Calculations on the Y_Al-Zr_Al associate in wurtzite AlN in P63mc (charge 0, spin 1/2, about Cs symmetry, nucleus: Al with 4 N at 1.84 to 1.90 Å, 5.59 Å from the atom with the most spin, mean of 2 alike) with r²SCAN on HSE06 geometries yield a ²⁷Al CQ of 3.30 MHz and a ∫(ρ↑ − ρ↓) dV over the atom's Voronoi cell of 0.001 electrons. With PBEsol on HSE06 geometries, we obtain for the V_Al-H_i associate in theta-Al2O3 (charge 0, spin 1, on the Al site with 4 O at a mean 1.77 Å, about C1 symmetry, nucleus: Al with 6 O at 1.81 to 1.97 Å, part of the defect, 3.53 Å from the atom with the most spin) a ²⁷Al CQ of 5.74 MHz and a ∫(ρ↑ − ρ↓) dV over the atom's Voronoi cell of -0.006 electrons.